Simulation summary

Calculations on Sc3TlO (Pm-3m) with r2SCAN meta-GGA yield a bulk elastic modulus of 108 GPa.
Calculations on MgTiCuGa (Pmmm) with rMS-RPBEl yield a V/N of 15.8 Å³/atom.